DFT results

When wurtzite InSb (P63mc) (-1% biaxial strain in the (0001) plane) is calculated with DFT (PBEsol), the lowest ω$_{opt}$(Γ) (< 0 if imaginary) is 28.94 cm^-1.
We ran PET-OMAD-S (machine-learned potential) on R8 Si (R-3) (uniaxial [0001] strain of +1%) and found that its lowest ω$_{opt}$(Γ) (< 0 if imaginary) is 95.02 cm^-1.